Simulation summary

Within LDA, the (11-20) surface of MgCd2Se3 in P-3m1 (7.9 Å film) (remark: doubtful: it includes the strain energy of another functional's geometry) is found to have a specific surface energy of 0.67 J/m².

the MnGaSi (001) surface in I4/mmm, no. 139 (film thickness 9.2 Å) was studied in PET-OMat-S (machine-learned potential), where its specific surface energy equals 0.75 J/m².